Calculated properties

According to r2SCAN+rVV10, the reaction Ge2H6(g) + H* → GeH3* + GeH4(g) (exchange with a surface group; the molecule's Ge atom gives one of its own H atoms to the leaving group, and takes the surface's) at a surface Si atom that is rebonded to a step on H-covered Si(001)-2×1 with rebonded SB steps (4.73 nm² cell) (remark: not checked against measurements) has a precursor-state adsorption energy before reaction (negative = bound) of -0.37 eV, a ΔE_rxn from the separated reactants to the separated products of -0.14 eV, a product-complex energy relative to the separated reactants (products adsorbed, not yet desorbed) of -0.36 eV and an E_des of the gaseous product of 0.22 eV. According to RPBE//r2SCAN+rVV10, the reaction O-SiH(NMe2)2* + N2O → O-Si(NMe2)2(OH)* + N2 (oxidant's insertion; following O-H* + SiH(NMe2)3 → O-SiH(NMe2)2* + HNMe2; the grafted Si is bonded to one O of the surface) on α-cristobalite SiO2(101) with 4.9 single silanols per nm² (1.63 nm² cell) (remark: not checked against measurements) has a precursor-state adsorption energy before reaction (negative = bound) of 0.15 eV, a ΔE_rxn from the separated reactants to the separated products of -3.64 eV, an energy of reaction from isolated reactants to isolated products, at the best site identified of -3.70 eV, a product-complex energy relative to the separated reactants (products adsorbed, not yet desorbed) of -3.54 eV and an E_des of the gaseous product of -0.09 eV.